AlAs (F-43m) with Cd on 3.12% of the Al sites (6.8×10²⁰ cm⁻³), periodic array of neutral dopants, at the undoped r2SCAN lattice, no spin-orbit coupling by TASK on r²SCAN geometries (remark: not checked against measurements) → Fermi energy measured down from the top of the valence band in the dopant-free host with as many holes and a uniform neutralizing background 0.145 eV
low quartz (silica), silicon–oxygen divacancy (VSi–VO), global-minimum configuration found for each charge state by r²SCAN (remark: depends on the cell's size; not checked against measurements) → lowest eigenvalue of the elastic dipole tensor in charge state -2, with the Fermi level at the VBM (positive for lattice expansion) -31.2 eV, intermediate principal value of the force dipole tensor (elastic dipole, positive for dilation of the crystal) in the -2 charge state, E_F at the valence band top -16.7 eV, highest principal component of the elastic dipole tensor, P_max (charge state -2, Fermi level at the valence band maximum, positive for expansion of the host) 5.3 eV
amorphous Ga-Zn-O with Ga:Zn = 2:1, O atom (bonded to 2 Ga at 1.78 to 1.81 Å), defect-free quenched configuration #4 by LAK on r²SCAN geometries (remark: such values missed their lab check; a learned potential made the glass) → NQCC C_Q for ¹⁷O -4.31 MHz
Nb(110) surface carrying 13.0 adsorbed iodine atoms per nm², with no termination before adsorption, removal of one surface atom as NbI3(g), simulation cell with a 0.92 nm² cross-section parallel to the surface by r²SCAN+rVV10 (remark: not checked against measurements; a rebuilt layer, which a real surface needn't reach; an upper bound) → minimum removal energy over the sites sampled, any ligands coming from the surface 2.58 eV
monoclinic ZrO2 [P21/c], Nb on Zr's site next to a vacancy of Zr, charge -3 by r²SCAN (remark: such values missed their lab check, which had only other elements) → Zr 3d XPS binding energy shift from the pristine host (initial-state approximation, one atom 3.3 Å away from the defect center) -0.44 eV, Zr 3d XPS binding energy shift from the pristine host (initial-state approximation, one atom 3.6 Å away from the defect center) -0.84 eV, Zr 3d XPS binding energy shift from the pristine host (initial-state approximation, one atom 4.3 Å away from the defect center) -0.75 eV, Zr 3d XPS binding energy shift from the pristine host (initial-state approximation, one atom 4.5 Å away from the defect center) -0.53 eV
amorphous In-Ga-Zn oxide (In:Ga:Zn = 3:2:1), O atom (bonded to 3 Ga; 2.40 Å from the defect) at an O vacancy with one H 2.3 Å away (charge -1; as H on metal; the missing O was bonded to 2 In and 2 Ga; the metals nearest to the vacant site are In at 1.8 Å, Ga at 2.2 Å, In at 2.4 Å, Ga at 2.4 Å and In at 2.8 Å) by r²SCAN (remark: such values missed their lab check; a learned potential made the glass; metals trap two of the electrons, and in HSE06 such forms are almost never as stable as charge +1) → NQCC C_Q for ¹⁷O 5.49 MHz, electric field gradient asymmetry parameter 0.46
near-interface V_O, SiO2 on Si-strained Si0.5Ge0.5(001), 0.9 Å into the Si0.5Ge0.5 from interface 1, total charge 0, reaction: Si-Si + HCl → Si-Cl + H-Si by r²SCAN+rVV10 + transition-state theory with a kT/h prefactor (remark: one path at one site in one model; not checked against measurements) → base-10 logarithm of the zero-point-corrected forward rate in s⁻¹ at 125 °C 7.8, base-10 logarithm of the zero-point-corrected forward rate in s⁻¹ at 400 °C 10.1, log10(k_rev/s⁻¹) with zero-point energy correction at 125 °C -8.6, log10(k_rev/s⁻¹) with zero-point energy correction at 400 °C 0.4
lone Pd ad-atom on Mo(100) by r²SCAN+rVV10 (remark: this method missed its lab check on barriers; the slab's magnetism may be an artefact) → activation energy for adatom hopping along the easiest direction 0.704 eV
amorphous Al2O3 with 7.2 × 10¹⁴ F atoms/cm², etch step HCl(g) → Cl (on 1 Al) + H (on 1 O), with the surface's O-Al and O-Al parted (HCl splitting its H-Cl bond, starting over Al and O), computational cell spanning 1.11 nm² in the surface plane by rev-vdW-DF2//r²SCAN+rVV10 (remark: not checked against measurements; a lower path may exist; a surface atom is also pulled from its site; one patch of a glass that a learned potential made; the surface is metastable, as it has a lower form) → intrinsic activation barrier (referenced to the adsorbed reactants) 0.41 eV, ΔE_TS vs. isolated reactants -0.23 eV, reverse barrier 0.88 eV
dissociation of [Ru(C2H8N2)2(H2O)2]³⁺ into [Ru(C2H8N2)2(OH)(H2O)]²⁺ and H⁺ in water, ligand, in any protonation state: ethylenediamine by LC-ωPBE-D3(BJ)/SMD//B3LYP-D4 with no outer waters and a literature proton hydration energy (remark: the same calculation in ωB97M-V/SMD missed its lab check; the method's mean absolute error on like measurements is 4.1 log units) → pK_a at 25 °C 1.0
luzonite Ga3AlAs4 [P-43m], Bi on Ga's site, an ordered alloy by r²SCAN with HSE06 band edges (remark: such peaks were too low in GaN) → E_em (radiative e⁻ capture, initial charge +1) 0.76 eV
Al(111)-supported Nb3 cluster, lowest-energy structure found, unreacted with the surface by GGA-PBEsol (remark: the same calculation in r2SCAN+rVV10 missed its lab check; the program warned about an electronic state) → binding energy per atom relative to free atoms (positive = bound) 6.05 eV